DFT results

r2SCAN + spin-orbit coupling gives Al1 O4 V1 [P-1] a r2SCAN gap with the coupling of 3.49 eV.